Within r2SCAN shifted to the HSE06 gap+SOC, monoclinic Bi₂LaLi₃S₆ (C2/m) is found to have a n (λ = 589 nm, E nearly ⊥ ab) of 3.17, a real part of the refractive index at 589 nm with the electric field 3° off the a axis of 3.37 and a RI at 589 nm (along b) of 3.43.

Within r2SCAN+U+rVV10 shifted to the HSE06 gap, monoclinic Cl₈MnPb₂Tl (P2/m) is found to have a refractive index n for 589 nm light polarised nearly normal to the b–c plane of 1.97, a n (λ = 589 nm, E at 8° to c) of 2.06 and a RI at 589 nm (along b) of 2.09.

monoclinic C₃H₅N₉O₄ (P2₁/m) was studied in r2SCAN+rVV10 shifted to the HSE06 gap, where its RI at 589 nm (along b) equals 1.50, its real part of the refractive index at 589 nm with the electric field 26° off the a axis equals 2.05 and its n (λ = 589 nm, E at 45° to c) equals 2.67.

Within r2SCAN+rVV10 shifted to the HSE06 gap, monoclinic Ba₂Se₈Ti₃ (C2/m) is found to have a n (λ = 589 nm, E at 11° to c) of 2.86, a RI at 589 nm (along b) of 3.06 and a real part of the refractive index at 589 nm with the electric field 28° off the a axis of 3.49.

monoclinic C₄H₁₆Cl₄CuN₆ (C2/c) was studied in r2SCAN+rVV10 shifted to the HSE06 gap, where its RI at 589 nm (along b) equals 1.64, its real part of the refractive index at 589 nm with the electric field 5° off the a axis equals 1.70 and its n (λ = 589 nm, E nearly ⊥ ab) equals 1.82.

orthorhombic CaSc₂Te₄ (Cmcm) was studied in r2SCAN+rVV10 shifted to the HSE06 gap, where its refractive index n along [100] at λ = 589 nm equals 4.07, its RI at 589 nm (along b) equals 3.76 and its RI at 589 nm (along c) equals 3.90.

Within r2SCAN shifted to the HSE06 gap, K2MgO2 (Ibam) is found to have a refractive index n along [100] at λ = 589 nm of 1.68, a RI at 589 nm (along b) of 1.65 and a RI at 589 nm (along c) of 1.67.

monoclinic Cl₈Fe₂Pt (C2/m) was studied in r2SCAN+U+rVV10 shifted to the HSE06 gap, where its RI at 589 nm (along b) equals 1.90, its real part of the refractive index at 589 nm with the electric field 27° off the a axis equals 1.99 and its n (λ = 589 nm, E at 29° to c) equals 2.22.

tetragonal Cl₅Cs₂FGe (I4mm) was studied in r2SCAN+rVV10 shifted to the HSE06 gap, where its ordinary refractive index at 589 nm equals 1.74 and its RI at 589 nm (along c) equals 1.71.

C15H14Cl2N2O2 (P-1) was studied in r2SCAN+rVV10 shifted to the HSE06 gap, where its real part of the refractive index at 589 nm with the electric field 18° off the a axis equals 1.53, its refractive index at 589 nm for light polarized at 38° to b equals 1.89 and its n (λ = 589 nm, E at 16° to c) equals 1.97.

Within r2SCAN+rVV10 shifted to the HSE06 gap, monoclinic AgCaScTe₃ (C2/m) is found to have a RI at 589 nm (along b) of 3.89, a n (λ = 589 nm, E at 11° to c) of 3.85 and a real part of the refractive index at 589 nm with the electric field 23° off the a axis of 4.15.

In the lab, MoO3 (Pnma) shows a refractive index of 2.3. Within r2SCAN shifted to the HSE06 gap, beta′-molybdenum trioxide is found to have a refractive index at 589 nm normal to the ab plane of 2.41, a RI at 589 nm (along b) of 2.46 and a refractive index n along [100] at λ = 589 nm of 2.66.